First-principles data

| Crystal | Space group | System | Functional | Result |
|---|---|---|---|---|
| YNiZn₁₁ | No. 2 | - | HISS | average DOS within approximately ±0.4 eV of the Fermi level 0.286 states/eV per atom |
| Ti₅TaC₅ | No. 2 | - | hybrid DFT (HSE06) | average DOS within approximately ±0.4 eV of the Fermi level 0.276 states/eV per atom |
| WHfTeS₃ | No. 8 | - | rVV10 | average DOS within approximately ±0.4 eV of the Fermi level 0.528 states/eV per atom; G_VRH 22.77 GPa; Hill-averaged Young's modulus 56.82 GPa; maximum zone-centre phonon frequency ω_max of the modelled cell 331.7 1/cm; ν_VRH 0.248 |
| HfTiAsP | No. 186 | Te(P) center, 1/8 substitution | hybrid DFT (HSE06) | average DOS within approximately ±0.4 eV of the Fermi level 0.278 states/eV per atom |
| NbW₃Se₅Te₃ | No. 156 | Br(Se) center (site 3 of 5), 1/15 substitution | optB88-vdW | average DOS within approximately ±0.4 eV of the Fermi level 0.422 states/eV per atom |
| Ti₂ZnSn | No. 139 | Zr(Ti) center, 1/18 substitution | TM | average DOS within approximately ±0.4 eV of the Fermi level 0.783 states/eV per atom |
| ScZrS | No. 129 | - | DFT-LDA | average DOS within approximately ±0.4 eV of the Fermi level 0.850 states/eV per atom |
| Au₈Al₃ | No. 167 | - | DFT (PBEsol) | average DOS within approximately ±0.4 eV of the Fermi level 0.192 states/eV per atom |
| Ir₂CuZn₅ | No. 139 | Rh(Ir) center, 1/8 substitution | DFT (PBEsol) | average DOS within approximately ±0.4 eV of the Fermi level 0.341 states/eV per atom |
| FeRh₂Al₃ | No. 123 | Vac(Rh)⁰ center, 24-atom simulation cell | DFT (r2SCAN) | average DOS within approximately ±0.4 eV of the Fermi level 0.457 states/eV per atom |
| Zr2Zn3Al3 | Pmmm | - | DFT-LDA | average DOS within approximately ±0.4 eV of the Fermi level 0.286 states/eV per atom |
| Ta₁₆CaPd₁₅ | No. 107 | - | BEEF-vdW | average DOS within approximately ±0.4 eV of the Fermi level 0.762 states/eV per atom |
| BaNb4O6 | Cmmm | Ta substituting for Nb (5-fold site), 1 in 12 | DFT (PBEsol) | average DOS within approximately ±0.4 eV of the Fermi level 0.266 states/eV per atom |
| Sr2In2Bi2As | C2/m | Sb substituting for Bi, 1 in 8 | DFT (PBEsol) | average DOS within approximately ±0.4 eV of the Fermi level 0.339 states/eV per atom |
| NbNi₂Al | No. 194 | Vac(Al)⁰ center, 32-atom simulation cell | MS0 | average DOS within approximately ±0.4 eV of the Fermi level 0.610 states/eV per atom |
| WSi | No. 129 | As(Si) center, 1/16 substitution | DFT-LDA | average DOS within approximately ±0.4 eV of the Fermi level 0.298 states/eV per atom |